{"formula": "CaIr2O6", "sg": "P-31m", "xc": "r2SCAN", "rigidity modulus [GPa]": 48, "elastic modulus [GPa]": 126}
{"formula": "ScHf3N4", "sg": "P6_3/mmc", "xc": "r2SCAN", "rigidity modulus [GPa]": 183, "elastic modulus [GPa]": 445}
{"formula": "Re2Au4Al2Si", "sg": "I4/mmm", "xc": "r2SCAN", "rigidity modulus [GPa]": 53, "elastic modulus [GPa]": 146}
{"formula": "Al3O3(PO4)", "sg": "R3m", "xc": "r2SCAN", "rigidity modulus [GPa]": 96}